Ir(111), with a quarter layer of O in fcc hollows (2×2), surface Ir atom (bonded to 9 Ir, and to Si of the adsorbate; 1.2 Å below the adsorbate-free surface's top heavy atom) beside reacted SiH2I2 (split into HISi (on Ir and O), OH (with O from the slab, with no bond to the surface) and I (on Ir)), coverage 0.98 per nm² / r²SCAN+rVV10 (remark: other products may be lower) / smallest bond length d(Ir–Ir): 2.66 Å / upper end of the Ir–Ir bond-length range: 2.76 Å / d(Ir–Si_ads): 2.30 Å